Calculated properties

With BLYP, we obtain for RbO4I [I41/a, No. 88] (remark: doubtful: it includes the strain energy of another functional's geometry) a heat of formation of -0.67 eV per atom.